Task: estimate the hybrid DFT (HSE06) result for RhPS in P2_13.
Answer: calculated least direct gap 2.49 eV and calculated band gap with spin-orbit coupling 2.23 eV

Task: estimate the hybrid DFT (HSE06) result for Li6Nb2O7 in P-1.
Answer: calculated least direct gap 1.45 eV and calculated band gap with spin-orbit coupling 1.29 eV